First-principles data

PBE0 run on zinc-blende CdTe [F-43m], on the lattice of HgTe finished: calculated lowest direct bandgap = 2.271 eV [experiment: unstrained CdTe (cubic, F-43m): band gap 1.44 eV (direct)]